{"compound": "amorphous InGaZnO₄ (a-InGaZnO₄)", "system": "O atom (bonded to 3 In; 3.61 Å from the defect) at an O vacancy (charge +2; the missing O was bonded to 2 In and 1 Ga; nearest metals Ga at 2.4 Å, In at 2.5 Å, In at 2.5 Å, Ga at 3.0 Å and Zn at 3.1 Å)", "method": "r2SCAN", "remark": "not checked against measurements; a learned potential made the glass; without the cell's charged background, about 0.2 eV higher per unit of positive charge; with the core hole its sign may differ", "initial-state ΔBE(O 1s) vs. the O mean in the defect-free film [eV]": 0.25, "initial-state O 1s core-level binding energy shift relative to the same atom in the defect-free structure [eV]": 0.11}
{"compound": "a 5-layer stack of MoS2 in AbA BcB CaC AbA BaB stacking", "system": "sites lettered from the bottom, anions in capitals", "method": "rev-vdW-DF2 with spin-orbit coupling", "remark": "not checked against measurements", "valence-band maximum (VBM) at Γ vs. vacuum above the slab [eV]": -5.575, "share of the VBM partial charge density in layer 1 from the bottom [%]": 1, "share of the VBM partial charge density in layer 2 from the bottom [%]": 10, "share of the VBM partial charge density in layer 3 from the bottom [%]": 35, "share of the VBM partial charge density in layer 4 from the bottom [%]": 43, "share of the VBM partial charge density in layer 5 from the bottom [%]": 11}
{"compound": "the gas-phase dissociative electron attachment e⁻ + CH3OO → OCH3⁻ + O", "system": "parent molecule: methylperoxyl radical", "method": "PBE0-D3(BJ)//ωB97X-D3(BJ)", "remark": "not checked against measurements", "reaction threshold energy from thermochemistry at 0 K [eV]": 1.22}
{"compound": "splitting of C₂F₃I⁺ in vacuum into neutral CFI and the CF₂ cation", "system": "parent molecule: trifluoroiodoethylene", "method": "ωB97M-V//ωB97X-D3(BJ)", "remark": "not checked against measurements", "fragmentation energy at 0 K [eV]": 5.89}
{"compound": "2H-tungsten disulfide", "system": "H interstitial defect adjacent to a H interstitial defect (Hᵢ–Hᵢ), 2H polytype, at the measured lattice, charge 0, C2h symmetry, local vibrational mode: the 3rd highest of 5, mainly a rattling of the whole H2 molecule", "method": "r2SCAN", "proportion of the vibrational mode's kinetic energy carried by one atom of the defect's hydrogen pair": 0.45, "fraction of the mode's kinetic energy on the other of the two defect H atoms": 0.45, "angle between the c axis and the displacement of one of the two H atoms in the defect [°]": 85}
{"compound": "ruthenium (Ru)", "space_group": "P6₃/mmc", "system": "germanium on a ruthenium site at a coherent twin boundary (CTB) on (101̄2)", "method": "PBEsol on r²SCAN geometries", "remark": "not checked against measurements; the reference site may not be converged", "segregation energy at the smaller site in the fault plane (negative = bound) [eV]": -0.820}
{"compound": "W substituting for Cu at the Σ5 (310)[001] symmetric tilt grain boundary in θ-CuAl2", "system": "one solute atom per 0.91 nm²", "method": "RPBE", "remark": "not checked against measurements", "Rice-Wang strengthening energy per solute atom (positive = strengthening, negative = embrittling), solute left at its as-cleaved site [eV]": 0.45}
{"compound": "hydroxylated rutile SnO2(110), with 4.7 terminal OH and 4.7 bridging OH per nm², after replacing 2.3 OH per nm² by F", "system": "reaction OH(surface) + 1/2 F2(g) → F(surface) + 1/2 O2(g) + 1/2 H2(g), 1.29 nm² supercell", "method": "rev-vdW-DF2//r²SCAN+rVV10", "remark": "not checked against measurements; sensitive to the slab's thickness", "average ΔE of reaction over the coverage range from zero to the present coverage [eV]": -0.48}